{"formula": "Ga6Te2Se3S", "case": "sheet", "xc": "MACE-MPA-0 (machine-learned potential)", "ΔE_mix vs. isostructural 2D Ga3TeSe2 and 2D Ga3TeS2 [meV atom⁻¹]": 2.125}
{"formula": "Ga6Te2SeS3", "case": "sheet", "xc": "PBE", "ΔE_mix vs. isostructural 2D Ga3TeSe2 and 2D Ga3TeS2 [meV atom⁻¹]": 0.757}